We ran PBEsol on the (100) surface of CaIrNiP2 (I-4m2) (3.9 Å film) and found that its surface formation energy is 1.18 J/m^2.
We ran rev-vdW-DF2 on a neutral Mo vacancy (V_Mo) (site 2 of 4) in ordered MoS₀.₅Se₀.₂₅Te₁.₂₅ (P3m1) (supercell size: 36 atoms, reference: pure elements) (remark: doubtful: two programs disagree under rev-vdW-DF2) and found that its formation energy E_f is 3.47 eV.
We ran PBEsol on K substituting for Ba (next to 1 Cu and 3 Ga) in Ba8CuGa2 (C2/m) (6.25% K) and found that its average DOS within approximately ±0.4 eV of the Fermi level is 1.007 states/eV per atom.
We ran r²SCAN on In at the Si position (In_Si) in BeAg₂SiTe₄ (I4̄) (site fraction 1/4) and found that its lattice parameter a is 6.254 Å, its lattice constant c is 11.69 Å, its average of the 4 shortest interatomic distances from the doping site is 2.779 Å and its per-atom volume change ΔV/V0 is 1.745 %.
We ran PBEsol on LaPd₈In₂(010) (P1̄) (film thickness 18.5 Å) and found that its work function φ is 4.64 eV.
When a neutral Sc vacancy (V_Sc) (site 3 of 3) in YSc₃Al₄N₈ (Cm) (supercell size: 64 atoms, reference: pure elements) is calculated with optB88-vdW (remark: doubtful: it includes the strain energy of another functional's geometry), the formation energy E_f is 8.49 eV.
When W₈SiSe₁₅ (P3m1) is calculated with LDA, the calculated maximum bandgap in the neighbourhood of the Fermi energy is 0.234 eV and the calculated E_LUMO − E_HOMO is 0.234 eV.
We ran r2SCAN+SOC on Pt₂Cu₁₃(001) (P1̄) (film thickness 10.9 Å) and found that its work function φ is 4.67 eV.